DFT results

Crystal, Space group, Case, Method, Remark, Result
P_Rh defect 2.3 Å beneath the Al/Rh-terminated (110) surface of RhAl, -, P does not stay on-site when relaxed, r2SCAN+rVV10 on rescaled rev-vdW-DF2 geometries, "the same calculation in rev-vdW-DF2 missed its lab check on pure metals; metastable, as a structure with a displaced host atom lies lower", "formation energy of substitutional P at the Rh site relative to PH₃(g) − 3/2 H₂(g) and Rh(s) 2.86 eV; impurity segregation energy, E(this site) − E(same site type 4.3 Å deep) -0.87 eV"
GaInO₄Zn, R3m, "substitutional Li impurity at the Ga site, ordered structure, -2 charge state, defect concentration 1×10²⁰ cm⁻³, electron-phonon scattering neglected", HSE06 (partly with r2SCAN force constants) + T-matrix and Boltzmann transport, "the same calculation in r2SCAN missed its lab check on dopants that give free carriers; the defect's scattering is probably a little low; the real, disordered material conducts heat much less well", mean defect scattering rate of 0.5 THz phonons 0.049 ns⁻¹; mean defect scattering rate of 1 THz phonons 0.75 ns⁻¹; mean defect scattering rate of 1.5 THz phonons 4.0 ns⁻¹; mean defect scattering rate of 2 THz phonons 22 ns⁻¹; mean defect scattering rate of 3 THz phonons 41 ns⁻¹; mean defect scattering rate of 4 THz phonons 42 ns⁻¹
"bare NiSi(010), in the setting Pnma, whose b is the shortest axis", -, "Cl atom (bonded to Si of the surface; one of 2 alike) of reacted SnCl4 (split into Cl2Sn (on Ni and Si) and 2 × Cl (on Si)), coverage 0.89 per nm²", r2SCAN ΔSCF on r2SCAN+rVV10 geometries, "its lab check passed, but had no case like this; the thin slab distorts; the surface is metastable, as it has a lower form; other products may be lower", "Cl 2p3/2 binding energy (referenced to the Fermi level, calibrated to one measured line) 198.73 eV"
a Ga dangling bond (backed by three As) with added F near the interface of Al2O3 on In0.5Ga0.5As(110), -, "0.8 Å into the In0.5Ga0.5As from interface 2, the lower (110) face of In0.5Ga0.5As against Al2O3", HSE, "one site in one model; the site was built around H, so may be tight; a lower structure may be missing; a nearby site is lower; a lower state of another sort isn't counted; not checked against measurements", "E_b(F) at constant q = 0 (vs. free F atom, E_b > 0 means bound) 5.26 eV; binding energy of F in the p-type limit (E_F at the In₀.₅Ga₀.₅As VBM, free-atom reference, positive if bound) 4.03 eV; binding energy with respect to free atomic fluorine for a mid-gap Fermi level in In₀.₅Ga₀.₅As (positive means favourable) 4.29 eV; F removal energy referenced to the free atom at E_F = E_v + E_g of In₀.₅Ga₀.₅As (positive if bound) 4.55 eV"
a single N adatom on Al(111), -, -, r2SCAN+rVV10, -, "closest Al separation at the diffusion saddle point (lowest-barrier hop) 1.82 Å; height above the topmost atom of the clean surface at the saddle point of the lowest-barrier hop 0.57 Å; abs(m_s) of the adatom from Hirshfeld partitioning, saddle point of the lowest-barrier hop 0.00 μB"
electron-impact ion-pair formation from gas-phase ZrF₂Cl₂ giving ZrF₂Cl⁺ and Cl⁻, -, -, r2SCAN-D4//ωB97X-D3(BJ), not checked against measurements, reaction threshold energy from thermochemistry at 0 K 9.33 eV
"O adatom on NH₂/H-terminated GaN(101̄0) (one NH₂ per top Ga, one H per top N)", -, 1.01 adsorbates per nm², HSE06-D3//r2SCAN+rVV10, "not checked against measurements; at best metastable, as a reacted form is lower in r2SCAN+rVV10", "adsorption energy, defined as E(adsorbate/surface) − E(surface) − E(free adsorbate) -2.74 eV; adsorption energy E_ads, with ½ E(O₂) as the adsorbate reference -0.03 eV"
amorphous In-Ga-Zn oxide (In:Ga:Zn = 2:1:1), -, "In atom (neighbours O at 2.08, 2.11, 2.11, 2.14 and 2.34 Å; nearest metal In at 3.30 Å; 2.76 Å from the defect) at interstitial H (charge +1; as a hydroxyl; nearest metals Ga at 2.4 Å, In at 2.7 Å, In at 2.8 Å, Ga at 2.9 Å and Zn at 3.0 Å)", r2SCAN ΔSCF, "not checked against measurements; a learned potential made the glass; without the cell's charged background, about 0.2 eV higher per unit of positive charge", XPS chemical shift ΔE_b of the In 3d level relative to its mean in the defect-free film -0.01 eV
"aqueous reaction in which a water molecule, assisted by HF, cleaves the Si-Cl bond of Si(OH)₃-Cl", -, "3 additional explicit waters, etchant concentration 1 mol/L, associative mechanism, alternative to the lowest-energy path located", ωB97M-V/C-PCM//B3LYP-D4, this method missed its lab check, activation free energy at 25 °C (largest rise from the reactants or any earlier minimum) 57.9 kJ/mol
bare Mo(110) surface, -, "reacted SF6 (split into S (on Mo) and 6 × F (on Mo)), adsorbate coverage of 0.89 per nm²", r2SCAN on r2SCAN+rVV10 geometries, other products may be lower, surface work function in the presence of the adsorbate 4.88 eV
HfO₂, -, "knocked-on oxygen atom, monoclinic baddeleyite lattice (a < b < c, β = 99°), single 20.6 eV recoil of an atom with 4-fold Hf coordination, simulation box of 192 atoms at 0 K, initial velocity roughly 3° from [001] and 50° from the vector to a bonded neighbor, along a line passing 0.2 Å from the O atom 2.6 Å in front", PBEsol on r2SCAN geometries, "not checked against measurements; may be off, as a trajectory didn't conserve energy well", maximum potential energy along the trajectory relative to the perfect crystal 15.36 eV
otherwise hydrogen-terminated 4H-SiC(0001̄) surface with steps one bilayer high, -, "reaction SiCl2(g) → SiCl2* (addition to dangling bonds; one Si atom bonds to the bare site) at a bare Si atom at a step's edge, adjacent Si-H group, surface supercell of 2.62 nm²", r2SCAN+rVV10, not checked against measurements, E_rxn (product vs. separated reactants) -1.95 eV
gas-phase dissociative electron capture by La(SiH₃)₃ to give SiH₃ and the rearranged La(SiH₃)₂⁻ anion, -, -, r2SCAN-D4//ωB97X-D3(BJ), not checked against measurements, reaction threshold energy from thermochemistry at 0 K 0.82 eV
diamond cubic Si, Fd-3m, "Zn on Si's site next to Zn on Si's site, charge +1, spin 1/2, about C2h symmetry, nucleus: Si with 3 Si at 2.34 to 2.36 Å and 1 Zn at 2.37 Å, with the most spin, mean of 2 alike", r2SCAN on HSE06 geometries, probably depends on the cell's size; sensitive to the k-mesh; the isotropic part lacks core polarization, ²⁹Si isotropic hf coupling (A_xx + A_yy + A_zz)/3 -31.8 MHz; axial spin-dipolar term b of the ²⁹Si A-tensor (A∥ = a_iso + 2b) -12.6 MHz
monoclinic (P21/c) ZrO2 with Sc on 6.25% of the cation sites and V on 6.25% of the cation sites, -, "stress-free, one quasi-random Zr28Sc2V2O64 cell", GGA-PBEsol, -, "ε_r^S (static, mean) 23.0; lowest eigenvalue of the clamped static dielectric tensor 17.5; intermediate principal value of the clamped static dielectric tensor 24.7; largest principal low-frequency dielectric constant, clamped (fixed strain) 26.7"
Cu₃Pt, Pm3̄m, "superlattice extrinsic SF lying in the (111) plane, two neighbouring planes each slipped by 1/3[1̄1̄2]", PBEsol on r2SCAN geometries, the same calculation in r2SCAN missed its lab check, fault energy per unit area 90.8 mJ/m²
B1 MgO, -, "substitutional Br impurity at the O site, charge state +1", r²SCAN, -, Br self-force constant (same in all directions) 18.8 eV/Å²
wurtzite CoO(0001) with 5.7 bridging OH per nm² (a model of cobalt's native oxide), -, "MoCl5 adsorbed on a full inhibitor layer of acetylacetone (enol) (bound by Hacac + OH* → C5H7O2* + H2O; 2.8 per nm²), less one molecule per cell,, 1.40 nm² cell, gas at 10 Pa", transition-state theory on optB88-vdW//r2SCAN+rVV10, "not checked against measurements; a surface atom is drawn up, over an unknown barrier; its electronic state is in doubt; this method nearly closes the oxide's gap; with estimated vibrations", "base-10 logarithm of the equilibrium fractional coverage of the intact adsorbate at 400 °C, without reactions 0.0"
the reaction Ir(cyclo[CCHCHCHCH])(cod)* → Ir(cod)* + cyclo[CCHCHCHCH]* on Ir(211), -, "cod: 1,5-cyclooctadiene", harmonic transition-state theory on rev-vdW-DF2, "this method missed its lab check on barriers; no saddle, and the path may rise further", log10 of the forward rate constant in s⁻¹ at 200 °C 7.0; log10 of the forward rate constant in s⁻¹ at 300 °C 8.0; log10 of the forward rate constant in s⁻¹ at 400 °C 8.7; base-10 logarithm of the per-site reverse rate constant in s⁻¹ at 300 °C and unit coverages 4.7
nitrogen-on-oxygen substitutional defect in amorphous indium-gallium-zinc oxide (In:Ga:Zn molar ratio of 3:1:1), -, "O site, original bond lengths 2.07 Å (Zn) and 2.12, 2.16, 2.22 Å (In), Fermi energy at the CBM, relative to ½N₂ and ½O₂", HSE, "a learned potential made the glass; not checked against measurements, and a related check on crystals missed; one site in one model", charged-state formation energy (q = +1) 5.63 eV; charged-state formation energy (q = -1) 3.98 eV
Al(N(CH3)2) adsorbed on Al-terminated γ-TiAl(110), -, -, r2SCAN+rVV10//rev-vdW-DF2, the same calculation in rev-vdW-DF2 missed its lab check; the slab's lower magnetic state isn't used, "formation energy ΔE_f with respect to solid aluminum and gaseous CH₄, NH₃ and H₂ 0.91 eV"
gaseous Rh(O)H, -, name: hydridooxorhodium, ωB97M-V//ωB97X-D3(BJ), -, ground state multiplicity M 3
bare Cu(111), -, "reaction [CHO2]* + Hf(NMe2)4 → NMe2* + [CHO2]Hf(NMe2)3* (Hf(NMe2)4 = tetrakis(dimethylamido)hafnium) at a full inhibitor layer of HCOOH (bound by HCOOH → CHO2* + ½ H2; 6.7 per nm²), 1.48 nm² cell", rev-vdW-DF2//r2SCAN+rVV10, not checked against measurements; other bonds change too, "reaction energy with the products still adsorbed, referenced to the separated reactants -1.47 eV"
Pt2B, P63/mmc, r2SCAN structure, PBEsol + Boltzmann transport with a constant relaxation time, the same calculation in r2SCAN missed its lab check on Hall coefficients for a constant mean free path; the lattice has imaginary phonons at 295 K in one or more functionals, "ordinary Hall effect (OHE) coefficient in a weak a-axis magnetic field at 295 K (negative for electrons) 0.366 ×10⁻¹⁰ m³/C; low-field ordinary Hall coeff. (295 K, B ∥ c, n-type negative) 0.990 ×10⁻¹⁰ m³/C; low-field ordinary Hall constant at 295 K, averaged over field directions (positive if hole-like) 0.574 ×10⁻¹⁰ m³/C"